Crystal  System  Method  Energy of mixing from NbMoSe4 and TaMoSe4 as such sheets [meV/atom]
TaNbMo2Se8  sheet  r²SCAN  -0.624